Computed values

α-cristobalite SiO2(101) with 4.9 single silanols per nm², band of the O-H stretch of weakly hydrogen-bonded OH bonded to Si (the lower in wavenumber of 2 such; one mode per cell) at the reacting site before the step O-H* + Hf(MeCp)2Me(OMe) → O-Hf(MeCp)Me(OMe)* + MeCpH, 1.6 nm² cell; PBEsol; mean length of the stretching bonds 0.984 Å